Bi2OS2, nanosheet; PBE; ionization potential: 5.2 eV
β-silicon nitride (space group P6_3/m), neutral interstitial Si (Si_i), 28-atom cell; PBEsol; largest shift of a host atom: 0.271 Å
Cd3ZnSe4 (space group Cm); PBEsol+D3(BJ); mean electron effective mass: 0.07 electron masses
SnSSe (space group P2_1/m), nanosheet, 1 layer; HSE06+D3(BJ); theoretical smallest direct gap: 1.823 eV
ZnCr2O4 (zinc chromite) (space group I4_1/amd), N on the O site (N_O), 1 in 16; PBE; net spin moment of the cell: 1.001 μB; largest spin moment on one atom: 2.754 μB
MnP-type palladium monogermanide(010) surface (space group Pnma), 5.4 Å film; PBE (remark: doubtful: it includes the strain energy of another functional's geometry); surface energy: 1.1 J/m²
Ti2S3Se (space group P3m1), neutral Se monovacancy (V_Se), 24-atom cell; r2SCAN+D3(BJ); mean outward shift of the defect site's first shell of neighbours: 0.135 Å; largest shift of a host atom: 0.141 Å
TiVO4 (space group P-421m), (100) surface, 6.8 Å film; PW91; work function: 5.3 eV
alpha-gallium(III) oxide(0001) surface, 9.1 Å film; PBE+D3(BJ); electron affinity: 4.5 eV [measured: Ga2O3 (C2/m): electron affinity = 4 eV (approximate)]
GaAl4As5 (space group Cm); r2SCAN; theoretical widest gap near the Fermi level: 1.793 eV; theoretical gap between filled and empty levels: 1.793 eV
SnSi7 (space group P-43m); PBE; bulk modulus: 79 GPa
MnCoP(010) surface (space group Pnma), 5.1 Å film; LDA (remark: doubtful); density of states within about 0.2 eV of the Fermi level: 0.658 states/eV per atom; spin polarisation near the Fermi level: -11.67 %